First-principles data

Within r2SCAN+rVV10, bis(ethylcyclopentadienyl)ruthenium adsorbed on a full inhibitor layer of hexamethyldisilazane (bound by SiMe3(NHSiMe3) + H* → SiC3H9* + SiC3H11N; 0.7 per nm²) on methylated amorphous SiO2 (a model of SiOCH), with 2.8 Si-CH3 and 1.4 OH per nm² (1.45 nm² cell) (remark: not checked against measurements; one patch of a glass that a learned potential made; the slab may have a lower form) is found to have a molecular adsorption energy (negative if bound) of -0.72 eV.